{"compound": "CdSiSb₂", "space_group": "I4̄2d", "method": "r²SCAN", "volume [Å^3/atom]": 30}
{"compound": "In₂Cu₃Pd₄", "space_group": "C2/m", "method": "PET-MAD-S 1.6 (machine-learned potential)", "volume [Å^3/atom]": 15}
{"compound": "Sc₄Si₂C", "space_group": "Fmmm", "method": "MACE-MPA-0 (machine-learned potential)", "volume [Å^3/atom]": 19}
{"compound": "In₄Au₈Zr₅Hf₃", "space_group": "Amm2", "method": "MACE-MPA-0 (machine-learned potential)", "volume [Å^3/atom]": 21}
{"compound": "ZnHgMgS₃", "space_group": "Imm2", "method": "PET-OMat-S+D3(BJ) (machine-learned potential)", "volume [Å^3/atom]": 22}
{"compound": "In₂Au₃Pd₂Ni₂", "space_group": "Cm", "method": "MACE-MPA-0 (machine-learned potential)", "volume [Å^3/atom]": 16}
{"compound": "PbSn₃La₄O₄", "space_group": "I4mm", "method": "SevenNet-0 (machine-learned potential)", "volume [Å^3/atom]": 24}
{"compound": "Mg₂Ra₂SbPH₂", "space_group": "Pm", "method": "r²SCAN", "volume [Å^3/atom]": 25}